Relaxed structures from a DFT study of the gas-phase protolysis NbBr5 + (CH3)3CNH2 → Nb((CH3)3CNH)Br4 + HBr

They can include metastable forms and fragments. Learned potentials proposed many of the starting structures.

A free molecule (4 Br, 4 C, 10 H, 1 N and 1 Nb atoms, singlet), relaxed in ωB97X-D3(BJ):
20
pbc="F F F"
Nb 1.589 0.597 -1.726
Br 3.429 -0.927 -1.223
Br 1.188 2.075 -3.615
Br 0.59 -1.272 -3.039
Br 2.942 2.414 -0.692
C 0.376 -1.331 0.809
H 0.525 -1.944 -0.092
H 1.359 -1.024 1.195
H -0.113 -1.957 1.57
C -0.501 -0.114 0.513
C -1.858 -0.544 -0.054
H -1.722 -1.113 -0.985
H -2.489 0.333 -0.271
H -2.389 -1.177 0.673
C -0.667 0.744 1.772
H -1.29 1.63 1.568
H 0.313 1.083 2.142
H -1.159 0.16 2.565
N 0.164 0.727 -0.511
H -0.286 1.64 -0.599

The reactants' complex (5 Br, 4 C, 11 H, 1 N and 1 Nb atoms, singlet), relaxed in ωB97X-D3(BJ):
22
pbc="F F F"
Nb 1.984 0.427 1.696
Br 1.2 2.757 1.454
Br 2.15 -2.032 1.554
Br 0.578 0.193 3.748
Br 3.962 0.845 2.983
Br 3.058 0.597 -0.505
C 0.027 -1.312 -1.299
H -0.135 -2.254 -0.751
H 1.108 -1.142 -1.376
H -0.379 -1.434 -2.314
C -0.681 -0.147 -0.607
C -2.185 -0.442 -0.506
H -2.715 0.375 0.01
H -2.622 -0.546 -1.511
H -2.37 -1.379 0.043
C -0.463 1.171 -1.348
H -0.975 2.001 -0.836
H -0.876 1.091 -2.364
H 0.602 1.422 -1.425
N -0.162 -0.018 0.801
H -0.397 -0.877 1.293
H -0.71 0.705 1.263
